## indium gallium oxide (amorphous, 1 In per 2 Ga), O atom (bonded to 1 In and 2 Ga; 3.67 Å from the defect) at an O vacancy (charge +2; the missing O was bonded to 2 In and 1 Ga; nearest metals In at 2.1 Å, Ga at 2.2 Å, In at 2.5 Å, In at 2.9 Å and In at 3.1 Å)
r2SCAN meta-GGA results
remark: not checked against measurements; a learned potential made the glass; includes a lasting rearrangement of the glass; without the cell's charged background, about 0.2 eV higher per unit of positive charge; with the core hole its sign may differ
initial-state O 1s binding-energy shift (relative to its element's mean in the defect-free film): -0.16 eV
initial-state O 1s binding-energy shift (relative to the same atom without the defect): 0.09 eV